Within r2SCAN-D4//ωB97X-D3(BJ), the gas-phase dissociative ionization e⁻ + Si(OH)3(OMe) → Si(OH)2(OMe)⁺ + OH + 2 e⁻ (remark: not checked against measurements) is found to have a thermodynamic energy threshold E_thr at 0 K of 12.22 eV.